compound; space group; system; functional; remark; result
Ag4Pd5Pt; P4/mmm; (110) surface, 7.9 Å film; r2SCAN+SOC; -; electron work function 4.81 eV
rhombohedral BaBiO3; -; Sn replacing Bi (site 1 of 2), 1 in 6; r2SCAN; -; ΔE_sub -1.97 eV
IrLa3O7; Cmcm; Pt replacing Ir, 1 in 4; PBEsol; -; "N(E) within ~0.4 eV of EF 0.340 states/eV per atom; electron spin polarization in an energy window around EF -29.77 %; net μ_spin per cell 6.789 μB; highest spin moment of any atom 0.975 μB"
AsBiSe; Pnma; (110) surface, 7.0 Å film; mBEEF; -; calculated electronic band gap 0.50 eV
Zn13Al2; R-3m; -; PBEsol; -; N(E) within ~0.4 eV of EF 0.299 states/eV per atom
As2Ca3Hg2P2; Cm; -; r2SCAN; -; "density ρ 5.839 g/cc; average nearest-neighbour interatomic distance 2.695 Å; a 15.62 Å; unit-cell parameter b 4.327 Å; lattice constant c 6.701 Å; conventional unit cell angle β 112.9 degrees"
Pt3Au; P4/mmm; (110) surface, 5.9 Å film; vdW-DF3-opt1; doubtful: it includes the strain energy of another functional's geometry; surface energy γ 2.05 J m-2
At4Ta; C2/m; -; HSE06+D3(BJ); -; "calculated largest energy gap near the Fermi level 0.759 eV; calculated energy of the lowest unoccupied state relative to the highest occupied state 0.759 eV"
Na2ScAgCl6; R3; neutral Cl interstitial, 30-atom cell; PBEsol; -; "net μ_spin per cell 1 μB; highest spin moment of any atom 0.232 μB"
SrZn11; I41/amd; Ag replacing Zn (site 3 of 3), 1 in 22; r2SCAN; -; N(E) within ~0.4 eV of EF 0.194 states/eV per atom
LaMg8Zn4; I4/mmm; In replacing Zn (site 1 of 2), 1 in 16; HSE06; -; ΔE_sub -0.18 eV
KEuSiS4; P21/m; Sb substituting for Si, 1 in 4; PET-OMat-S (machine-learned potential); -; ΔE_sub 1.76 eV